tetragonal Li2O4ZnZr (space group I-4m2) / HISS / calculated bandgap energy Eg from HISS: 4.67 eV / calculated excess of the smallest direct bandgap over the fundamental bandgap at the HISS level: 1.22 eV
monoclinic Au2MgMn3Te12 (space group Pm) / r2SCAN / bulk modulus: 32 GPa
tetragonal Ni2Si2Th (space group I4/mmm) / r2SCAN / calculated density: 8.54 g/cm3 / signed distance to the hull of all other phases (positive above): 15 meV atom⁻¹ / atomisation energy per atom: 5.76 eV atom⁻¹ / electronic DOS g(EF): 0.50 per eV per atom; vs experimental value: density 8.49 g/cm³ (ThCr2Si2 type, X-ray density, X-ray diffraction)
monoclinic Ba2O6Os (space group C2/m) / r2SCAN / calculated density: 6.63 g/cm3 / signed distance to the hull of all other phases (positive above): 41 meV atom⁻¹ / atomisation energy per atom: 5.33 eV atom⁻¹
rhombohedral ZnZrO3 (zinc zirconate) (space group R-3), (0001) surface, slab: large / r2SCAN / adsorption energy of F from the exchange-correlation functional chosen for this run: 2.11 eV
triclinic AgBr2ClGaH2Si3 (space group P-1), carriers: holes / HSE06 with spin-orbit coupling where it matters, averaged at 300 K, over all directions / direction-averaged hole mass from HSE06: 0.46 m₀
trigonal GeO3Sn (space group P-31m) / r2SCAN / V/N: 21 A^3/atom
orthorhombic Al2Mo3O12 (aluminum molybdate) (space group Pbcn) / HSE06 / net magnetization: 0.0 Bohr magnetons per atom